Calculated properties

reaction Sn(CF3)(g) → Sn(g) + CF3(g) by ωB97M-V//ωB97X-D3(BJ) (remark: not checked against measurements; an atom's spin-orbit lowering may be too small) → D_0 2.37 eV
gas-phase dissociation SiMe2(NMe2) → SiMe(NMe2) + CH3 by r2SCAN-D4//ωB97X-D3(BJ) (remark: not checked against measurements) → D_0 2.11 eV
removal of CO from gaseous CoCl(CO) to leave CoCl by r2SCAN-D4//ωB97X-D3(BJ) (remark: not checked against measurements) → D_0 2.33 eV
gas-phase CrBr4 fragmenting into CrBr3 and atomic bromine by ωB97M-V//ωB97X-D3(BJ) (remark: not checked against measurements; unsure, as CCSD(T) disagrees) → D_0 1.60 eV